Computed values

Task: estimate the r2SCAN+rVV10 result for MoCl5 adsorbed on a full inhibitor layer of 2,2,6,6-tetramethyl-3,5-heptanedione (enol) (bound by Hthd → C11H19O2* + ½ H2; 1.3 per nm²) on pristine W(110) (in-plane cell area 1.48 nm²).
Answer: nearest-neighbor distance from the molecule's Cl to surface W 2.54 Å, height of the precursor's Mo relative to the undisturbed layer's topmost non-H atom -0.5 Å and adsorbate net charge from Bader analysis -1.50 e